Simulation summary

Sc4TiAs5 (I4/m) | vdW-DF-cx | average DOS within approximately ±0.2 eV of the Fermi level 0.335 states/eV per atom